crystal & method & remark & result \\
\hline
tetragonal Ba$_3$TiS$_5$(001) on tetragonal AgAlSe$_2$(101) & r2SCAN+rVV10 & - & interfacial work of separation 0.71 J m⁻²; minimum interfacial distance 2.16 angstrom; interface dipole Δ -1.84 eV \\
cubic LaZn(110) on monoclinic ScAl$_3$N$_4$(010) [wurtzite (11-20)] & r2SCAN+rVV10 & - & minimum interfacial distance 2.08 angstrom; interface dipole Δ 0.17 eV \\
CoSi$_2$ contact on Ga$_2$AsSb(001) & r2SCAN meta-GGA & - & interfacial energy 1.74 J m⁻² \\
cubic RuAl(100) on trigonal SiTe$_2$(01-11) & r2SCAN+rVV10 & - & interfacial work of separation 4.53 J m⁻²; minimum interfacial distance 2.28 angstrom; contact potential difference Φ(RuAl) − Φ(SiTe$_2$) -0.14 eV \\
Au(001) on NiSi2(110) (fluorite structure) & r2SCAN+rVV10 & - & interfacial work of separation 2.47 J m⁻²; work of adhesion (capped at twice the metal surface energy) 2.47 J m⁻²; contact angle 39 deg; film–substrate separation 2.00 angstrom \\
β′-NbRu(101) contact to rhombohedral KLaO$_2$(10-14) & r2SCAN+rVV10 with HSE06 band edges & this method failed a lab check: a barrier's change between two metals on one substrate & n-SBH 1.50 eV; p-SBH 3.63 eV \\
K$_{0.5}$Ag$_{0.5}$NbO$_3$/Sr$_{0.5}$Pb$_{0.5}$Ti$_{0.25}$Ge$_{0.75}$O$_3$, (001) orientation, at the in-plane lattice constant of SrTiO$_3$ & a dielectric-dependent hybrid with spin–orbit coupling & this method failed a lab check: barrier for electrons & E$_c$(Sr$_{0.5}$Pb$_{0.5}$Ti$_{0.25}$Ge$_{0.75}$O$_3$) - E$_c$(K$_{0.5}$Ag$_{0.5}$NbO$_3$) 0.950 eV \\
TiSi$_2$(001) [Fddd] on tetragonal Ag$_2$BaGeS$_4$(110) & r2SCAN+rVV10 & - & minimum interfacial distance 2.47 angstrom; interface dipole Δ -0.09 eV \\
tetragonal CuGaTe$_2$(103)/chalcopyrite CuAlTe$_2$(103) heterointerface, coincidence cell 2 & HSE06 hybrid DFT & not checked against measurements & E$_v$(CuGaTe$_2$) - E$_v$(CuAlTe$_2$) 0.23 eV; E$_c$(CuGaTe$_2$) - E$_c$(CuAlTe$_2$) -0.67 eV \\
YAu on 3C-SiC(001) & r2SCAN meta-GGA & - & interfacial energy 1.67 J m⁻² \\
monolayer WSi2N4 on NbS2 & r2SCAN+rVV10 & - & unrelaxed work of separation W$_{sep}$ 0.342 J m⁻²; vertical separation d$_z$ at the interface 3.295 angstrom; contact work function 6.281 eV; vacuum-level shift ΔE$_{vac}$ upon sheet adsorption -1.062 eV \\
TaC contact on AlGaAs$_2$(001) & r2SCAN meta-GGA & - & interfacial energy 1.34 J m⁻² \\
β-Al1.5Ga0.5O3/β-AlIn0.25Ga0.75O3 on β-AlGaO3(010) & a dielectric-dependent hybrid with spin–orbit coupling & this method failed a lab check: barrier for holes & E$_v$(β-Al$_{1.5}$Ga$_{0.5}$O$_3$) - E$_v$(β-AlIn$_{0.25}$Ga$_{0.75}$O$_3$) -0.056 eV \\
In$_{0.0625}$Al$_{0.3125}$Ga$_{0.625}$P/GaP, (001) orientation, at the in-plane lattice constant of GaP & HSE06 with spin–orbit coupling & - & E$_c$(GaP) - E$_c$(In$_{0.0625}$Al$_{0.3125}$Ga$_{0.625}$P) 0.201 eV; E$_v$(In$_{0.0625}$Al$_{0.3125}$Ga$_{0.625}$P) - E$_v$(GaP) -0.148 eV; calculated E$_g$(In$_{0.0625}$Al$_{0.3125}$Ga$_{0.625}$P) 2.166 eV; calculated E$_g$(GaP) 2.218 eV \\
orthorhombic Fe$_3$Al$_2$Si$_4$(010) contact to rhombohedral InBO$_3$(10-14) & r2SCAN+rVV10 with HSE06 band edges & this method failed a lab check: a barrier's change between two metals on one substrate & n-SBH 1.32 eV; p-SBH 3.44 eV \\
cubic CuBr(100)/tetragonal AlGaAs$_2$(001) [zincblende (100)] heterointerface, coincidence cell 4 & HSE06 hybrid DFT & not checked against measurements & E$_v$(CuBr) - E$_v$(AlGaAs$_2$) 0.12 eV; E$_c$(CuBr) - E$_c$(AlGaAs$_2$) 0.54 eV \\